First-principles data

(0001) surface of β-Si₃N₄ bearing 6.0 NH₂ and 6.0 NH per square nanometer, band of the O-C stretch of CH3 bonded to O (2 modes per cell) at the reacting site after the step N-H* + Si(nPr)(OMe)3 → N-Si(nPr)(OMe)2* + MeOH, 1.5 nm² cell by PBEsol (remark: such values missed their lab check in r2SCAN+rVV10; the product may have lower forms) => harmonic freq. (intensity-weighted avg.) 1090 cm⁻¹
clean GaN(101̄0), band of the antisymmetric C-H stretch of CH3 bonded to Si (the 3rd highest in wavenumber of 3 such; 2 modes per cell) at the reacting site after the step SiMe3(NMe2) → SiMe3* + NMe2*, 1.0 nm² cell by rev-vdW-DF2 (remark: the product may have lower forms) => harmonic freq. (intensity-weighted avg.) 2955 cm⁻¹
a-InGaZnO₄ (6.9 OH/nm²), band of the O-H stretch of hydrogen-bonded OH bonded to Ga and In (one mode per cell) at the reacting site after the step O-MoO2Cl* + H2O → O-MoO2(OH)* + HCl (earlier: MoO2Cl2 binds at O-H and loses Cl as HCl), 1.2 nm² cell by rev-vdW-DF2 (remark: such values missed their lab check in r2SCAN+rVV10; one small patch, and a learned potential made the glass; the product may have lower forms) => band position (harmonic approximation) 3433 cm⁻¹
α-cristobalite SiO2(101) with 4.9 single silanols per nm², band of the bend of CH bonded to two C and Ru (mixed with the wag of CH2 bonded to two C; the 3rd highest in wavenumber of 8 such; one mode per cell) at the reacting site after the step Ru(chd)(CO)3 → Ru(chd)(CO)2* + CO (chd = 1,3-cyclohexadiene), 1.6 nm² cell by rev-vdW-DF2 (remark: such values missed their lab check in r2SCAN+rVV10; the product may have lower forms) => band position (harmonic approximation) 1125 cm⁻¹
alpha-Al₂O₃, defect pair of a substitutional C impurity at the O site and an interstitial Cu atom, charge 0, C1 symmetry, local vibrational mode: the highest of 2 by HSE06 at r²SCAN's lattice (remark: its lab check passed, but had no case like this) => harmonic wavenumber ν̃ 968 cm⁻¹
wurtzite AlN [P6₃mc], defect pair of a N interstitial and a N interstitial, charge +1, C1 symmetry, local vibrational mode: the 3rd highest of 3, shared by the defect's N and N by RPBE at r²SCAN's lattice => harmonic wavenumber ν̃ 1089 cm⁻¹
monoclinic HfO₂, defect pair of a substitutional La impurity at the Hf site and a substitutional Si impurity at the Hf site, charge -1, C1 symmetry, local vibrational mode: the 3rd highest of 3 by r2SCAN (remark: its lab check passed, but had no case like this; the structure may be metastable in r2SCAN; may lie within the host's longitudinal optical band) => harmonic wavenumber ν̃ 833 cm⁻¹
bare Cu(111) surface, band of the C-C stretch of CH bonded to two C and Cu (mixed with the bend of CH bonded to two C and Cu; C-C stretch of CH bonded to two C; the higher in wavenumber of 2 such; one mode per cell) at the reacting site after the step RuCp2 → Ru(C5H5)* + C5H5*, 0.9 nm² cell by rev-vdW-DF2 (remark: such values missed their lab check in r2SCAN+rVV10; the product may have lower forms) => band position (harmonic approximation) 1314 cm⁻¹
bare Ir(111) surface, band of the scissor of CH2 bonded to two C (2 modes per cell) at the reacting site after the step Ru(EtCp)2 → C14H17Ru* + H* (Ru(EtCp)2 dissociates at a C-H bond of an ethyl's CH3), 1.0 nm² cell by r²SCAN+rVV10 (remark: such values missed their lab check in r2SCAN+rVV10; the product may have lower forms) => harmonic freq. (intensity-weighted avg.) 1444 cm⁻¹
bare Ru(0001), band of the Ru-C stretch of C bonded to O and Ru (2 modes per cell) at the reacting site after the step W(CO)5* → W(CO)4* + CO* (earlier: W(CO)6 dissociates at its bond to CO), 1.0 nm² cell by PBEsol (remark: such values missed their lab check in r2SCAN+rVV10; the product may have lower forms) => harmonic freq. (intensity-weighted avg.) 485 cm⁻¹
diamond (C), defect pair of N at a substitutional site and Si at a substitutional site, charge -1, Cs symmetry, local vibrational mode: the highest of 2 by PBEsol at r²SCAN's lattice => harmonic wavenumber ν̃ 1443 cm⁻¹
wurtzite ZnO [P6₃mc], defect pair of a substitutional Cu impurity at the Zn site and a substitutional S impurity at the O site, charge +2, C1 symmetry, local vibrational mode: the highest of 3 found about its light atoms, mainly a stretch of O-S by HSE06 at r²SCAN's lattice (remark: its lab check passed, but had no case like this) => harmonic wavenumber ν̃ 770 cm⁻¹